DFT results

PET-MAD-S 1.6 (machine-learned potential) gives BaZn2PAs [P4mm, No. 99] an E_form of -0.73 eV per atom.
MACE-MPA-0+D3(BJ) (machine-learned potential) predicts that YGaO3 [C2/m] has an E_form of -2.93 eV per atom.
optB88-vdW gives BiGaSe2Te [R3m, No. 160] an E_form of -0.30 eV per atom.
DFT (PBEsol) predicts that SrCaV2O6 [P4/mmm] (remark: doubtful: it includes the strain energy of another functional's geometry) has an E_form of -3.07 eV per atom.
DFT-LDA gives SbBPAs [R3m, No. 160] an E_form of -0.01 eV per atom.
DFT (PBEsol) predicts that Sr2OCl2 [Cmmm, No. 65] has an E_form of -2.53 eV per atom.
DFT-LDA predicts that Hf2NbTiO8 (hafnium niobium titanium oxide) [Pmm2, No. 25] has an E_form of -3.53 eV per atom.
WC predicts that PtIrSi (platinum iridium silicide) [F-43m, No. 216] (remark: doubtful: it includes the strain energy of another functional's geometry) has an E_form of -0.68 eV per atom.
DFT-LDA predicts that YNbCu2Si4 (yttrium niobium copper silicide) [P4mm, No. 99] (remark: doubtful: it includes the strain energy of another functional's geometry) has an E_form of -0.48 eV per atom.
PET-OMat-S (machine-learned potential) gives MnNbGe2 [P21] an E_form of -0.19 eV per atom.
DFT (PBE) gives CoFe3 [P4/mmm] an E_form of -0.06 eV per atom.
DFT (PBEsol) predicts that Zn4SeTe3 [I-42m, No. 121] has an E_form of -0.46 eV per atom.
DFT (PBEsol) predicts that Rb4AsF [R-3m, No. 166] has an E_form of -0.94 eV per atom.
PBE+D3(BJ) gives PtSnSSe3 [P3m1, No. 156] an E_form of -0.37 eV per atom.
DFT-LDA gives TiSiCSn [Pmn2_1, No. 31] (remark: doubtful: it includes the strain energy of another functional's geometry) an E_form of 0.10 eV per atom.
BLYP predicts that Sc3B5N8 [C2] (remark: doubtful: it includes the strain energy of another functional's geometry) has an E_form of -1.39 eV per atom.
PET-MAD-S 1.6 (machine-learned potential) predicts that ZrGe3Si2N8 [C2] has an E_form of -0.68 eV per atom.
PET-OMat-S (machine-learned potential) predicts that GeTe [F-43m] (remark: doubtful: it includes the strain energy of another functional's geometry) has an E_form of 0.16 eV per atom. As measured, GeTe (R3m) has a formation enthalpy of -7.8 kcal/mol (298 K).
PET-MAD-S 1.6 (machine-learned potential) predicts that TiPtSi (titanium platinum silicide) [F-43m, No. 216] has an E_form of -1.04 eV per atom.
rSCAN predicts that Al2AsSb [P-4m2, No. 115] has an E_form of -0.42 eV per atom.
DFT (PBE) gives W2VN3 (tungsten vanadium nitride) [C2/m, No. 12] (remark: doubtful: it includes the strain energy of another functional's geometry) an E_form of -0.39 eV per atom.
DFT (PBE) predicts that ScNiB4 (scandium nickel boride) [Pbam, No. 55] has an E_form of -0.56 eV per atom.
PET-OMat-S (machine-learned potential) predicts that In4P3Sb [Cm, No. 8] has an E_form of -0.17 eV per atom.
PBE+U gives LiCr3Al8O17 (lithium chromium aluminum oxide) [Cm, No. 8] an E_form of -3.06 eV per atom.